Computed values

BaGa₂O₄ (space group P2₁) was studied in DFT-r2SCAN, where its mean radius of the first coordination shell around the barium site equals 2.782 Å.